Calculated properties

hexagonal NbWS4 in P-6m2, #187, neutral V_{W} center, supercell of 24 atoms by GFN1-xTB (tight binding) → near-Fermi-level density of states (DOS, window half-width ≈ 0.4 eV) 0.710 states/eV per atom